DFT results

With HSE, we obtain for CuC10O2N2H8S2 [P-1] a computed min. direct gap of 2.86 eV.